Computed values

PBEsol ΔSCF on r2SCAN+rVV10 geometries gives an F atom (bonded to Mo; F-Mo 1.84 Å) of intact adsorbed MoF6 on clean monoclinic HfO<sub>2</sub>(001) surface (coverage 0.95 × 10¹⁴ cm⁻²) (remark: not checked against measurements; the surface is metastable, as it has a lower form; partly dissociated, with a bond stretched by over 18%; at best metastable, as a reacted form is lower; a bond of the surface opens; less sure, as electrons probably drifted into a level that the hole pulls down) a F 1s core-level shift (CLS) from the line of F bound to Mo in gas-phase MoF<sub>6</sub> of -2.53 eV.
RPBE ΔSCF on r2SCAN+rVV10 geometries predicts that an F atom (in F4Ta; bonded to Ta; one of 2 alike) of reacted TaF5 (split into F4Ta (on Si and Ti) and F (on Ti)) on bare C54-phase TiSi<sub>2</sub>(001) (coverage 0.64 × 10¹⁴ cm⁻²) (remark: not checked against measurements; the thin slab distorts; the surface is metastable, as it has a lower form; other products may be lower) has a ΔE<sub>B</sub>(F 1s) + Φ(adsorbate-free surface), relative to the average over 5 F bonded to Ta in gaseous TaF<sub>5</sub> of -4.66 eV.
PBEsol ΔSCF on r2SCAN+rVV10 geometries gives an F atom (bonded to Br; accepting 2 H bonds from O; one of 3 alike) of intact adsorbed BrF3 on α-Al<sub>2</sub>O<sub>3</sub> (0001) (hydroxylated, bridging OH: 15.3 nm⁻²) (coverage 0.73 × 10¹⁴ cm⁻²) (remark: not checked against measurements; less sure, as electrons probably drifted into a level that the hole pulls down) a F 1s CLS relative to gas-phase BrF<sub>3</sub> (F bonded to Br, averaged over 3 atoms) of -3.42 eV.